Calculated properties

Within ωB97X-D3(BJ), the gas-phase silylation Ni(Me-amd)2 + SiH4 → Ni(Me-amd)(SiH3) + HMe-amd (HMe-amd: N,N'-dimethylacetamidine, Me-amd: N,N'-dimethylacetamidinate) is found to have an interatomic distance R(Ni-Si) of the newly created bond in the first product of 2.33 Å, a Mayer bond order (MBO) of the newly formed Ni–Si bond in the first product of 0.98, a Hirshfeld charge of Ni in the first product of 0.28 e, a newly formed H–N bond distance in product 2 of 1.00 Å and a MBO of the newly formed H–N bond in product 2 of 0.97.